DFT results

Task: estimate the r2SCAN-D4//PBE0-D3(BJ) result for the gas-phase reaction Si(tBu)(NMe2)3 → Si(NMe2)3 + tBu.
Answer: bond dissociation energy at 298 K (as an enthalpy) 285.0 kJ mol⁻¹

Q: What does r2SCAN-D4//PBE0-D3(BJ) give for the gas-phase reaction HfCl3I → HfCl3 + I (remark: not checked against measurements)?
A: The bond dissociation energy at 298 K (as an enthalpy) is 350.1 kJ mol⁻¹.

Task: estimate the ωB97M(2)//PBE0-D3(BJ) result for the gas-phase reaction LaCl3(OH2) → LaCl3 + H2O (remark: not checked against measurements).
Answer: bond dissociation energy at 298 K (as an enthalpy) 96.5 kJ mol⁻¹

Q: What does ωB97M-V//PBE0-D3(BJ) give for the gas-phase reaction SnH2(PH3) → SnH2 + PH3 (remark: not checked against measurements)?
A: The bond dissociation energy at 298 K (as an enthalpy) is 58.8 kJ mol⁻¹, the G(products) − G(reactants) at 298 K and 1 bar is 22 kJ mol⁻¹, the G(products) − G(reactants) at 500 K and 1 bar is -3 kJ mol⁻¹ and the G(products) − G(reactants) at 700 K and 1 bar is -27 kJ mol⁻¹.

Task: estimate the r2SCAN-D4//PBE0-D3(BJ) result for the gas-phase reaction SnCl(OiPr)3 → SnCl(OiPr)2 + OiPr (remark: not checked against measurements).
Answer: bond dissociation energy at 298 K (as an enthalpy) 289.9 kJ mol⁻¹

Task: estimate the ωB97M-V//PBE0-D3(BJ) result for the gas-phase reaction ZrCl3(OiPr) → ZrCl3 + OiPr (remark: not checked against measurements).
Answer: bond dissociation energy at 298 K (as an enthalpy) 491.3 kJ mol⁻¹, G(products) − G(reactants) at 298 K and 1 bar 443 kJ mol⁻¹, G(products) − G(reactants) at 500 K and 1 bar 408 kJ mol⁻¹ and G(products) − G(reactants) at 700 K and 1 bar 373 kJ mol⁻¹

Q: What does PBE0-D3(BJ) give for the gas-phase reaction ZnCl(NHEt) → ZnCl + NHEt (remark: not checked against measurements)?
A: The bond dissociation energy at 298 K (as an enthalpy) is 294.4 kJ mol⁻¹ and the molar reaction entropy Δ_rS_m at 298 K and 1 bar is 154 J/(mol K).

Task: estimate the r2SCAN-D4//PBE0-D3(BJ) result for the gas-phase reaction HfPh(OMe)3 → Hf(OMe)3 + Ph (remark: not checked against measurements).
Answer: bond dissociation energy at 298 K (as an enthalpy) 334.5 kJ mol⁻¹

Task: estimate the ωB97M-V//PBE0-D3(BJ) result for the gas-phase reaction TaCl5(thf) → TaCl5 + THF (thf: tetrahydrofuran) (remark: not checked against measurements).
Answer: bond dissociation energy at 298 K (as an enthalpy) 106.4 kJ mol⁻¹, G(products) − G(reactants) at 298 K and 1 bar 54 kJ mol⁻¹, G(products) − G(reactants) at 500 K and 1 bar 18 kJ mol⁻¹ and G(products) − G(reactants) at 700 K and 1 bar -16 kJ mol⁻¹

Task: estimate the ωB97M(2)//PBE0-D3(BJ) result for the gas-phase reaction HfCl4(OMe2) → HfCl4 + Me2O (remark: not checked against measurements).
Answer: bond dissociation energy at 298 K (as an enthalpy) 76.2 kJ mol⁻¹

Task: estimate the ωB97M-V//PBE0-D3(BJ) result for the gas-phase reaction GaF3(NH3) → GaF3 + NH3 (remark: this method missed its lab check).
Answer: bond dissociation energy at 298 K (as an enthalpy) 150.7 kJ mol⁻¹, G(products) − G(reactants) at 298 K and 1 bar 111 kJ mol⁻¹, G(products) − G(reactants) at 500 K and 1 bar 83 kJ mol⁻¹ and G(products) − G(reactants) at 700 K and 1 bar 56 kJ mol⁻¹

Task: estimate the ωB97M(2)//PBE0-D3(BJ) result for the gas-phase reaction GaH2(OtBu) → GaH(OtBu) + H (remark: not checked against measurements).
Answer: bond dissociation energy at 298 K (as an enthalpy) 331.3 kJ mol⁻¹

Q: What does PBE0-D3(BJ) give for the gas-phase reaction GaH2(SiH3) → GaH2 + SiH3 (remark: not checked against measurements)?
A: The bond dissociation energy at 298 K (as an enthalpy) is 280.1 kJ mol⁻¹ and the molar reaction entropy Δ_rS_m at 298 K and 1 bar is 133 J/(mol K).

Task: estimate the ωB97M(2)//PBE0-D3(BJ) result for the gas-phase reaction Ga(vinyl)3 → Ga(vinyl)2 + vinyl (remark: not checked against measurements).
Answer: bond dissociation energy at 298 K (as an enthalpy) 363.8 kJ mol⁻¹

Q: What does CCSD(T)//PBE0-D3(BJ) give for the gas-phase reaction AlMe → Al + Me (remark: not checked against measurements)?
A: The bond dissociation energy at 298 K (as an enthalpy) is 295.3 kJ mol⁻¹.

Task: estimate the PBE0-D3(BJ) result for the gas-phase reaction BH2(NMe2) → BH2 + NMe2 (remark: not checked against measurements).
Answer: bond dissociation energy at 298 K (as an enthalpy) 542.0 kJ mol⁻¹ and molar reaction entropy Δ_rS_m at 298 K and 1 bar 184 J/(mol K)